compound & space group & method & result & lab value \\
\hline
N$_{2}$NbTi & I4$_{1}$/amd & r2SCAN meta-GGA & crystal density 6.91 g cm⁻³; energy of cohesion 6.71 eV per atom; D(E$_{F}$) 0.44 per eV per atom & - \\
O$_{5}$SbV & P2$_{1}$2$_{1}$2$_{1}$ & r2SCAN+rVV10 & crystal density 3.99 g cm⁻³; energy above the convex hull of competing phases -14 meV atom⁻¹; energy of cohesion 5.15 eV per atom & - \\
Al$_{8}$Mo$_{11}$N$_{24}$Re & Amm2 & r2SCAN meta-GGA & crystal density 7.01 g cm⁻³; energy above the convex hull of competing phases 18 meV atom⁻¹; energy of cohesion 5.77 eV per atom; D(E$_{F}$) 0.10 per eV per atom & - \\
InO$_{3}$W & Fd$\bar{3}$m & r2SCAN meta-GGA & crystal density 8.03 g cm⁻³; energy of cohesion 5.56 eV per atom; D(E$_{F}$) 0.517 per eV per atom & - \\
Mg$_{2}$S$_{3}$Zn & Cc & r2SCAN+rVV10 & crystal density 2.72 g cm⁻³; energy above the convex hull of competing phases 48 meV atom⁻¹; energy of cohesion 3.82 eV per atom & - \\
KC$_{3}$H$_{3}$O$_{4}$N$_{2}$·H$_{2}$O & Pnnm & r2SCAN meta-GGA & crystal density 1.86 g cm⁻³; energy above the convex hull of competing phases 56 meV atom⁻¹; energy of cohesion 4.66 eV per atom & - \\
Ni2SiP & Pnma & r2SCAN meta-GGA & crystal density 5.93 g cm⁻³; energy above the convex hull of competing phases 70 meV atom⁻¹; energy of cohesion 4.74 eV per atom; D(E$_{F}$) 0.50 per eV per atom & - \\
C$_{2}$Cu$_{2}$Ti$_{3}$ & R$\bar{3}$m & r2SCAN meta-GGA & crystal density 5.75 g cm⁻³; energy above the convex hull of competing phases 101 meV atom⁻¹; energy of cohesion 5.84 eV per atom; D(E$_{F}$) 0.36 per eV per atom & - \\
Ir$_{4}$Mn$_{3}$Os$_{2}$ & I4/mmm & r2SCAN meta-GGA & crystal density 17.61 g cm⁻³; energy above the convex hull of competing phases 38 meV atom⁻¹; energy of cohesion 6.30 eV per atom; D(E$_{F}$) 0.61 per eV per atom & - \\
Fe$_{6}$MnSi & Cmmm & r2SCAN meta-GGA & crystal density 7.47 g cm⁻³; energy above the convex hull of competing phases 84 meV atom⁻¹; energy of cohesion 4.54 eV per atom; D(E$_{F}$) 0.53 per eV per atom & - \\
Al$_{2}$Sc$_{3}$ & P4$_{2}$/mnm & DFT (PBEsol) & crystal density 3.04 g cm⁻³; energy above the convex hull of competing phases 49 meV atom⁻¹; D(E$_{F}$) 1.08 per eV per atom & - \\
CO$_{3}$Rb$_{2}$ & P2$_{1}$/c & r2SCAN+rVV10 & crystal density 3.71 g cm⁻³; energy above the convex hull of competing phases -285 meV atom⁻¹; energy of cohesion 4.92 eV per atom & density 3.47 g/cm³ \\
Sc2Te3 & R-3 & r2SCAN+rVV10 & crystal density 5.24 g cm⁻³; energy above the convex hull of competing phases -50 meV atom⁻¹; energy of cohesion 4.63 eV per atom & Sc2Te3 (hexagonal): density 5.29 g/cm³ (298 K); Sc2Te3 (phase not stated): cohesive energy 4.38 eV per atom (heats of formation) \\
B$_{8}$ClN$_{3}$Sc$_{8}$ & P$\bar{3}$m1 & r2SCAN meta-GGA & crystal density 3.74 g cm⁻³; energy above the convex hull of competing phases 22 meV atom⁻¹; energy of cohesion 6.23 eV per atom; D(E$_{F}$) 0.26 per eV per atom & - \\
Cu$_{8}$P$_{12}$Ti$_{7}$W & Pm & r2SCAN meta-GGA & crystal density 5.65 g cm⁻³; energy above the convex hull of competing phases 54 meV atom⁻¹; energy of cohesion 4.71 eV per atom; D(E$_{F}$) 0.37 per eV per atom & - \\
At$_{4}$CaFr$_{2}$ & I4/mmm & r2SCAN+rVV10 & crystal density 5.75 g cm⁻³; energy above the convex hull of competing phases 33 meV atom⁻¹ & - \\